At the HSE06-D3(BJ)//r2SCAN+rVV10 level, the etch step (*Si)2(*SiH)Si(OH) + H2O(g) → (*Si)2Si(OH)2 + *SiH2 (H2O breaking the Si-Si dimer bond) on Si(100) 2×1 with each dimer OH-capped on one atom and H-capped on the other, the OH-capped atoms all on the same side of the row (1.18 nm² surface cell) (remark: not checked against measurements) shows an E_ads before reaction (negative = bound) of -0.63 eV and a reaction energy from the separated reactants to the product of -0.88 eV.